{"formula": "Zn-decorated Σ9 (114)[1-10] symmetric tilt grain boundary in bcc Mo", "case": "substituting for Mo, 4.75 solute atoms per nm²", "xc": "r²SCAN", "minimum Zn-Mo distance [Å]": 2.56, "Bader partial charge on the Zn solute [e]": -0.44, "increase in normal expansion over the pure, solute-free grain boundary [Å]": -0.21}